DFT results

When zinc silicon nitride (ZnSiN₂) in P3m1 is calculated with PBE+D3, the mean electron effective mass is 0.24 electron masses.
When Cu₂AgTaSe₄ in P-42m is calculated with PBE, the mean electron effective mass is 0.97 electron masses.
We ran PBE+D3(BJ) on HfZr2SnS8 in Cm and found that its mean electron effective mass is 0.53 electron masses.
We ran LDA on BAs in P3m1 and found that its mean electron effective mass is 0.34 electron masses.
We ran rev-vdW-DF2 on a free-standing 2D crystal of r-boron nitride (5 layers) and found that its mean electron effective mass is 0.49 electron masses.
We ran PBE+D3 on a sheet of InTe in R3m (1 layer) (remark: doubtful) and found that its mean electron effective mass is 0.15 electron masses.
When In₃AlGa₂N₆ in Cm is calculated with PBEsol+D3, the mean electron effective mass is 0.08 electron masses.
We ran PW91 on rock-salt barium oxide and found that its mean electron effective mass is 0.52 electron masses. Experimentally, BaO (phase not stated) has an electron mass of 0.59 m_e (600 K, Hall mobility).
When CaPbHf2O6 in Pmm2 is calculated with PBEsol (remark: doubtful), the mean electron effective mass is 0.87 electron masses.
When CuAlHf2O6 in R3 is calculated with BLYP, the mean electron effective mass is 0.51 electron masses.
We ran r2SCAN on CsPbI₂Br perovskite in P4/mmm and found that its mean electron effective mass is 0.18 electron masses.
We ran PBEsol on Zn₆WTeN₈ in Pm and found that its mean electron effective mass is 0.32 electron masses.